Simulation summary

We ran HSE06 on r²SCAN geometries on an O atom (bonded to 4 Zn; 3.69 Å from the defect) at an O vacancy holding one H (charge +1; as H on metal; the missing O was bonded to 1 Ga and 2 Zn; nearest metals Ga at 1.8 Å, Zn at 1.9 Å, Zn at 2.4 Å, Zn at 3.3 Å and Zn at 3.6 Å) in a-GaZnO (Ga:Zn = 1:5) (remark: such values missed their lab check; a learned potential made the glass) and found that its ¹⁷O C_Q is 1.75 MHz.
When an O atom (of a hydroxyl; neighbours Zn at 1.90 Å (which has 4 O), Zn at 2.03 Å (4 O), Zn at 2.19 Å (4 O); H at 1.001 Å; 1.0 Å from the defect) at interstitial H (charge -1; as a hydroxyl; nearest metals Zn at 2.4 Å, Zn at 2.5 Å, Zn at 2.6 Å, Zn at 2.7 Å and In at 2.8 Å) in a-In–Ga–Zn–O with cation ratio In:Ga:Zn = 1:1:2 is calculated with HSE06 on r²SCAN geometries (remark: such values missed their lab check; a learned potential made the glass; it may ionize in a larger cell; metals trap two of the electrons, and in HSE06 such forms are almost never as stable as charge +1; the sign means little, as η is near 1), the ¹⁷O C_Q is 4.57 MHz and the quadrupolar asymmetry is 0.92.
When an O atom (bonded to 2 Ga and 1 Zn; 2.73 Å from the defect) at an O vacancy (charge 0; the missing O was bonded to 2 Ga and 1 Zn; nearest metals Zn at 1.6 Å, Ga at 1.7 Å, Ga at 1.7 Å, Ga at 3.2 Å and Ga at 3.7 Å) in amorphous Ga-Zn oxide (Ga:Zn = 5:1) is calculated with LAK on r²SCAN geometries (remark: such values missed their lab check; a learned potential made the glass), the ¹⁷O C_Q is 5.01 MHz.
When an O atom (bonded to 3 Ga; 3.97 Å from the defect) at an O vacancy (charge +2; the missing O was bonded to 4 Ga; nearest metals Ga at 2.1 Å, Ga at 2.2 Å, Ga at 2.3 Å, Ga at 2.5 Å and Ga at 3.4 Å) in Ga$_2$O$_3$ in the amorphous phase is calculated with HSE06 on r²SCAN geometries (remark: such values missed their lab check; a learned potential made the glass), the ¹⁷O C_Q is 4.81 MHz.
When an O atom (bonded to 2 In and 1 Ga; 2.59 Å from the defect) at interstitial H (charge -1; as a hydroxyl; nearest metals Zn at 2.5 Å, In at 2.6 Å, In at 2.8 Å, In at 2.9 Å and In at 3.3 Å) in a-In–Ga–Zn–O with cation ratio In:Ga:Zn = 10:1:1 is calculated with LAK on r²SCAN geometries (remark: such values missed their lab check; a learned potential made the glass; it may ionize in a larger cell; metals trap two of the electrons, and in HSE06 such forms are almost never as stable as charge +1), the ¹⁷O C_Q is 4.53 MHz.
We ran LAK on r²SCAN geometries on an O atom (bonded to 1 In and 2 Ga; 3.11 Å from the defect) at an O vacancy holding two H (charge 0; as two H on metals; the missing O was bonded to 3 Ga; nearest metals Ga at 1.6 Å, Ga at 2.1 Å, Ga at 2.4 Å, In at 3.3 Å and Ga at 3.4 Å) in amorphous In-Ga oxide (In:Ga = 1:1) (remark: such values missed their lab check; a learned potential made the glass; includes a lasting rearrangement of the glass) and found that its ¹⁷O C_Q is 5.36 MHz.
We ran HSE06 on r²SCAN geometries on an O atom (bonded to 1 In and 2 Ga; to 1 In and 3 Ga without the defect; 2.75 Å from the defect) at an O vacancy holding one H (charge -1; as H on metal; the missing O was bonded to 1 In and 2 Ga; nearest metals Ga at 1.7 Å, In at 1.9 Å, Ga at 2.1 Å, Ga at 3.1 Å and Ga at 3.6 Å) in a-InGaO (In:Ga = 1:5) (remark: such values missed their lab check; a learned potential made the glass; metals trap two of the electrons, and in HSE06 such forms are almost never as stable as charge +1) and found that its ¹⁷O C_Q is 4.54 MHz.
We ran r2SCAN on an O atom (bonded to 1 In and 2 Ga at 1.84 to 2.17 Å) in a-In–Ga–Zn–O with cation ratio In:Ga:Zn = 1:4:1 (defect-free, quenched sample 8) (remark: such values missed their lab check; a learned potential made the glass) and found that its ¹⁷O C_Q is 3.75 MHz and its quadrupolar asymmetry is 0.46.
When an O atom (bonded to 3 In and 1 Zn; 3.37 Å from the defect) at interstitial H (charge -1; as a hydroxyl; nearest metals In at 2.6 Å, In at 2.7 Å, In at 3.2 Å, In at 3.2 Å and In at 3.4 Å) in amorphous In-Zn oxide (In:Zn = 1:1) is calculated with r2SCAN (remark: such values missed their lab check; a learned potential made the glass; it may ionize in a larger cell; metals trap two of the electrons, and in HSE06 such forms are almost never as stable as charge +1), the ¹⁷O C_Q is -2.60 MHz and the quadrupolar asymmetry is 0.44.
We ran r2SCAN on an O atom (bonded to 3 In and 1 Ga; to 2 In and 1 Ga without the defect; 2.78 Å from the defect) at an O vacancy holding one H (charge -1; as H on metal; the missing O was bonded to 2 In, 1 Ga and 1 Zn; nearest metals Ga at 1.6 Å, In at 2.1 Å, In at 2.2 Å, Zn at 2.9 Å and Zn at 3.0 Å) in a-In–Ga–Zn–O with cation ratio In:Ga:Zn = 3:2:1 (remark: such values missed their lab check; a learned potential made the glass; it may ionize in a larger cell; metals trap two of the electrons, and in HSE06 such forms are almost never as stable as charge +1; the sign means little, as η is near 1) and found that its ¹⁷O C_Q is -1.86 MHz and its quadrupolar asymmetry is 0.91.
When an O atom (bonded to 1 Ga and 2 Zn; 3.11 Å from the defect) at interstitial H (charge -1; as H on metal; nearest metals Ga at 1.8 Å, Zn at 1.8 Å, Zn at 2.8 Å, In at 2.9 Å and Ga at 3.1 Å) in a-In–Ga–Zn–O with cation ratio In:Ga:Zn = 1:3:2 is calculated with LAK on r²SCAN geometries (remark: such values missed their lab check; a learned potential made the glass; usually not the lowest form at this charge), the ¹⁷O C_Q is 4.80 MHz.
We ran r2SCAN on an O atom (bonded to 1 In, 1 Ga and 2 Zn; 3.87 Å from the defect) at interstitial H (charge -1; as a hydroxyl; nearest metals Ga at 2.5 Å, Zn at 2.7 Å, Ga at 2.8 Å, Zn at 2.9 Å and In at 2.9 Å) in amorphous In-Ga-Zn oxide (In:Ga:Zn = 1:3:6) (remark: such values missed their lab check; a learned potential made the glass; metals trap two of the electrons, and in HSE06 such forms are almost never as stable as charge +1; includes a lasting rearrangement of the glass) and found that its ¹⁷O C_Q is -2.32 MHz and its quadrupolar asymmetry is 0.81.
When an O atom (bonded to 1 In and 2 Ga; 3.56 Å from the defect) (the lower in coupling of 2 such) at an O vacancy holding two H (charge +2; as one H on metal and a hydroxyl; the missing O was bonded to 1 In, 1 Ga and 1 Zn; nearest metals Zn at 1.9 Å, Ga at 2.1 Å, In at 2.9 Å, Ga at 3.3 Å and Ga at 3.3 Å) in a-In–Ga–Zn–O with cation ratio In:Ga:Zn = 1:2:1 is calculated with r2SCAN (remark: such values missed their lab check; a learned potential made the glass; the sign means little, as η is near 1), the ¹⁷O C_Q is 3.74 MHz and the quadrupolar asymmetry is 0.98.
We ran r2SCAN on an O atom (bonded to 4 Zn at 1.95 to 2.01 Å) in a-InZnO (In:Zn = 1:5) (defect-free, quenched sample 4) (remark: such values missed their lab check; a learned potential made the glass) and found that its ¹⁷O C_Q is -1.23 MHz and its quadrupolar asymmetry is 0.29.
When an O atom (bonded to 2 In and 2 Zn; 3.56 Å from the defect) at an O vacancy (charge 0; the missing O was bonded to 3 In and 1 Zn; nearest metals Zn at 1.7 Å, In at 2.0 Å, In at 2.2 Å, In at 2.8 Å and Zn at 3.0 Å) in a-In–Ga–Zn–O with cation ratio In:Ga:Zn = 5:1:3 is calculated with HSE06 on r²SCAN geometries (remark: such values missed their lab check; a learned potential made the glass; it may ionize in a larger cell), the ¹⁷O C_Q is 2.47 MHz.
We ran r2SCAN on an O atom (bonded to 4 In; 2.99 Å from the defect) at an O vacancy with one H 2.3 Å away (charge -1; as H on metal; the missing O was bonded to 1 In and 2 Zn; the metals nearest to the vacant site are Zn at 1.5 Å, Zn at 1.6 Å, In at 1.8 Å, In at 3.0 Å and In at 3.7 Å) in a-InZnO (In:Zn = 5:1) (remark: such values missed their lab check; a learned potential made the glass; it may ionize in a larger cell; metals trap two of the electrons, and in HSE06 such forms are almost never as stable as charge +1) and found that its ¹⁷O C_Q is -1.12 MHz and its quadrupolar asymmetry is 0.26.
When an O atom (bonded to 3 Ga; 2.46 Å from the defect) at an O vacancy (charge 0; the missing O was bonded to 2 Ga and 1 Zn; nearest metals Zn at 1.5 Å, Ga at 1.6 Å, Ga at 1.8 Å, Ga at 3.1 Å and Ga at 3.3 Å) in amorphous Ga-Zn oxide (Ga:Zn = 2:1) is calculated with LAK on r²SCAN geometries (remark: such values missed their lab check; a learned potential made the glass), the ¹⁷O C_Q is -2.57 MHz.
When an O atom (bonded to 4 Zn; 3.49 Å from the defect) at an O vacancy holding one H (charge +1; as H on metal; the missing O was bonded to 1 In and 3 Zn; nearest metals Zn at 1.9 Å, Zn at 1.9 Å, In at 2.4 Å, Zn at 2.8 Å and In at 3.0 Å) in a-InZnO (In:Zn = 1:2) is calculated with r2SCAN (remark: such values missed their lab check; a learned potential made the glass; includes a lasting rearrangement of the glass), the ¹⁷O C_Q is -1.61 MHz and the quadrupolar asymmetry is 0.51.
When an O atom (bonded to 1 In and 3 Zn; 3.57 Å from the defect) at interstitial H (charge +1; as a hydroxyl; nearest metals Zn at 2.3 Å, Ga at 2.6 Å, Ga at 2.7 Å, In at 2.9 Å and Zn at 2.9 Å) in a-In–Ga–Zn–O with cation ratio In:Ga:Zn = 1:1:4 is calculated with r2SCAN (remark: such values missed their lab check; a learned potential made the glass; the sign means little, as η is near 1), the ¹⁷O C_Q is 2.80 MHz and the quadrupolar asymmetry is 0.98.
When an O atom (of a hydroxyl; neighbours Ga at 1.89 Å (which has 4 O), Zn at 2.01 Å (4 O), Zn at 2.25 Å (4 O); H at 1.011 Å; 1.01 Å from the defect) at interstitial H (charge +1; as a hydroxyl; nearest metals Ga at 2.3 Å, Zn at 2.4 Å, Zn at 2.5 Å, Ga at 2.7 Å and Ga at 2.8 Å) in a-GaZnO (Ga:Zn = 1:1) is calculated with HSE06 on r²SCAN geometries (remark: such values missed their lab check; a learned potential made the glass; the sign means little, as η is near 1), the ¹⁷O C_Q is 4.44 MHz and the quadrupolar asymmetry is 0.72.
When an O atom (bonded to 1 In, 1 Ga and 2 Zn; 3.18 Å from the defect) at interstitial H (charge -1; as H on metal; nearest metals Ga at 1.5 Å, Ga at 2.7 Å, Ga at 2.8 Å, Ga at 3.2 Å and Zn at 3.3 Å) in InGaZnO$_4$ (amorphous, low density, 5.53 g/cm³) is calculated with r2SCAN (remark: such values missed their lab check; a learned potential made the glass; usually not the lowest form at this charge; includes a lasting rearrangement of the glass), the ¹⁷O C_Q is -2.65 MHz and the quadrupolar asymmetry is 0.70.
When an O atom (bonded to 1 In and 2 Ga; 3.09 Å from the defect) at interstitial H (charge -1; as H on metal; nearest metals Ga at 1.5 Å, Ga at 2.8 Å, Ga at 3.0 Å, Ga at 3.3 Å and In at 3.4 Å) in amorphous In-Ga oxide (In:Ga = 1:2) is calculated with HSE06 on r²SCAN geometries (remark: such values missed their lab check; a learned potential made the glass; usually not the lowest form at this charge), the ¹⁷O C_Q is 4.96 MHz.
We ran r2SCAN on an O atom (bonded to 2 In and 2 Zn at 2.01 to 2.10 Å) in amorphous In-Zn oxide (In:Zn = 2:1) (defect-free, quenched sample 5) (remark: such values missed their lab check; a learned potential made the glass) and found that its ¹⁷O C_Q is 2.30 MHz and its quadrupolar asymmetry is 0.85.
When an O atom (bonded to 3 In and 1 Zn at 2.07 to 2.32 Å) in a-In–Ga–Zn–O with cation ratio In:Ga:Zn = 3:1:1 (defect-free, quenched sample 7) is calculated with HSE06 on r²SCAN geometries (remark: such values missed their lab check; a learned potential made the glass), the ¹⁷O C_Q is 2.45 MHz.